Computed values

## MgZnSe2 (P-4m2), S incorporated on the Se sublattice, an ordered alloy, in the growth that favours it most, with chemical potentials relative to the elements of -0.52 eV for S and -0.07 eV for Se
r²SCAN+rVV10 with HSE06 band edges results
remark: not checked against measurements
formation energy E_f of the defect with charge +2 for a Fermi level at the top of the valence band: 0.94 eV
formation energy E_f of the defect with charge 0 for a Fermi level at the top of the valence band: 0.17 eV
defect formation energy with EF halfway between the VBM and CBM: 0.17 eV

## GaAl3P4 (P-43m), Zn in an interstitial position, an ordered alloy, in the growth that favours it most, with chemical potentials relative to the elements of 0 eV for Zn
r²SCAN with HSE06 band edges results
remark: a lower state may be missing; the guest may have taken a host atom's site; not checked against measurements
formation energy E_f of the defect with charge 0 for a Fermi level at the top of the valence band: 2.57 eV

## Ge4Se3S (P-1), Mo incorporated on the Ge sublattice, an ordered alloy, on the 2i site with 1 S + 2 Se neighbours at a mean 2.53 Å, in the growth that favours it most, with chemical potentials relative to the elements of -1.78 eV for Mo and 0 eV for Ge
r²SCAN+rVV10 with HSE06 band edges results
remark: not checked against measurements
formation energy E_f of the defect with charge +2 for a Fermi level at the top of the valence band: 2.44 eV
formation energy E_f of the defect with charge +1 for a Fermi level at the top of the valence band: 2.09 eV
formation energy E_f of the defect with charge 0 for a Fermi level at the top of the valence band: 2.77 eV
formation energy E_f of the defect with charge -1 for a Fermi level at the top of the valence band: 3.69 eV
formation energy E_f of the defect with charge -2 for a Fermi level at the top of the valence band: 4.88 eV
defect formation energy with EF halfway between the VBM and CBM: 2.77 eV

## cubic boron phosphide, vanadium incorporated on the B sublattice, in the growth that favours it most, with chemical potentials relative to the elements of -1.72 eV for V and -0.84 eV for B
r²SCAN with HSE06 band edges results
remark: not checked against measurements
formation energy E_f of the defect with charge +1 for a Fermi level at the top of the valence band: 4.15 eV
formation energy E_f of the defect with charge 0 for a Fermi level at the top of the valence band: 4.23 eV
formation energy E_f of the defect with charge -1 for a Fermi level at the top of the valence band: 6.73 eV
formation energy E_f of the defect with charge -2 for a Fermi level at the top of the valence band: 9.09 eV
defect formation energy with EF halfway between the VBM and CBM: 4.23 eV

## cubic STO (Pm-3m), Zn incorporated on the Ti sublattice, with the pure elements as reservoirs
HSE06 results
remark: a hybrid suits this metal reservoir poorly; not checked against measurements
formation energy E_f of the defect with charge 0 for a Fermi level at the top of the valence band: 8.98 eV

## wurtzite CdS (P63mc), Pd on Cd's site, in the growth that favours it most, with chemical potentials relative to the elements of -0.16 eV for Pd and -0.79 eV for Cd
r²SCAN+rVV10 with HSE06 band edges results
remark: the defect may not keep this charge in a larger cell; not checked against measurements
formation energy E_f of the defect with charge +2 for a Fermi level at the top of the valence band: 1.73 eV

## 1T-hafnium disulfide (P-3m1), Pb incorporated on the Hf sublattice, with the pure elements as reservoirs
HSE06 results
remark: a lower state may be missing; a hybrid suits this metal reservoir poorly; not checked against measurements
formation energy E_f of the defect with charge 0 for a Fermi level at the top of the valence band: 6.03 eV

## tetragonal PTO, K incorporated on the Pb sublattice, in the growth that favours it most, with chemical potentials relative to the elements of -2.38 eV for K and -1.39 eV for Pb
r²SCAN with HSE06 band edges + a hydrogenic model with r²SCAN's band mass results
remark: not checked against measurements
formation energy E_f of the defect with charge 0 for a Fermi level at the top of the valence band: 1.10 eV

## Al8SbAs7 (F-43m), O incorporated on the Sb sublattice, an ordered alloy, in the growth that favours it most, with chemical potentials relative to the elements of -5.51 eV for O and -0.54 eV for Sb
r²SCAN with HSE06 band edges results
remark: not checked against measurements
formation energy E_f of the defect with charge +1 for a Fermi level at the top of the valence band: 1.47 eV
formation energy E_f of the defect with charge -1 for a Fermi level at the top of the valence band: 3.92 eV

## Mg3CdTe4 (P-43m), Sb incorporated on the Te sublattice, an ordered alloy, with the pure elements as reservoirs
HSE06 results
remark: not checked against measurements
formation energy E_f of the defect with charge -1 for a Fermi level at the top of the valence band: 3.40 eV

## Ga3AlP4 (P-43m), Nb incorporated on the Al sublattice, an ordered alloy, in the growth that favours it most, with chemical potentials relative to the elements of -1.22 eV for Nb and -0.5 eV for Al
r²SCAN with HSE06 band edges results
remark: not checked against measurements
formation energy E_f of the defect with charge +2 for a Fermi level at the top of the valence band: 1.76 eV
formation energy E_f of the defect with charge +1 for a Fermi level at the top of the valence band: 2.00 eV
formation energy E_f of the defect with charge 0 for a Fermi level at the top of the valence band: 2.72 eV
formation energy E_f of the defect with charge -1 for a Fermi level at the top of the valence band: 4.93 eV
defect formation energy with EF halfway between the VBM and CBM: 2.72 eV

## zinc-blende AlP (F-43m), Se on P's site, in the growth that favours it most, with chemical potentials relative to the elements of -1.68 eV for Se and -1.49 eV for P
r²SCAN with HSE06 band edges + a hydrogenic model with r²SCAN's band mass results
remark: not checked against measurements
formation energy E_f of the defect with charge 0 for a Fermi level at the top of the valence band: 0.83 eV